SevenNet-l3i5 (machine-learned potential) predicts that MgIn₂HfO₆ (space group R3̄, #148) has an enthalpy of formation of -2.31 eV per atom.